| Compound | Symmetry | System | Method | Remark | Result |
|---|---|---|---|---|---|
| trirutile-type Bi2MgO6 | - | (201) surface plane, top layer O, then Bi, O, O and Mg, from the bulk band edges | r2SCAN | - | electron affinity (EA) 6.29 eV |
| β-Y2Si2O7 | C2/m, No. 12 | neutral V(O) defect, O-rich chemical potential, lattice site 2c, frac. coords. [0, 0, 0.5] | r2SCAN | - | formation energy before geometry optimization 6.72 eV; total moment difference (final − initial) 0.0 μ_B |
| Li8Ta2O9 | P-1, No. 2 | F(O) defect, Wyckoff position 2i (0.02, 0.35, 0.86) | r²SCAN with HSE06 band edges | further charges may be stable | ZPL energy for hole capture by the 0 charge state 4.57 eV; Franck–Condon relaxation energy on hole trapping by the 0 charge state 1.20 eV; mean phonon energy E_ph for capture of a hole by the 0 charge state 85 meV; Huang–Rhys factor (lower bound) for hole capture in the 0 charge state 14.1; crossing-point barrier for nonradiative multiphonon hole capture by the center in charge state 0 2.38 eV; peak photon energy emitted if hole capture by the 0 charge state is radiative 3.38 eV |
| Sr4Cu2O7 | P21/c | Cu vacancy | r²SCAN with HSE06 band edges | - | unpaired electron count at charge +1 2; unpaired electron count at charge 0 1; unpaired electron count at charge -1 0.00 |
| Ag2HgSiTe3Se | Cm, No. 8 | V(Te) defect, 2a (0.32, 0, 0.79) | HSE06 | further charges may be stable | transition level (0/2+) above E_v 0.29 eV; transition level (0/2+) below E_c 0.64 eV |
| CaTi0.5Mn0.5O3 | Pnma, No. 62 | random mixed crystal | HSE06 | - | calculated VBM–CBM gap 2.82 eV |
| AgAuF5 | P-1, No. 2 | (010) surface plane, top layer a half-occupied layer of Au, then F | r2SCAN | - | surface energy 0.18 J/m² |
| Y3Mg7Ru | P6_3/mmc, No. 194 | Si as a dilute alloying solute | r2SCAN | it replaces Ru; with a chemical potential of -0.75 eV for the replaced atom | solution enthalpy referenced to the pure solute element -0.93 eV |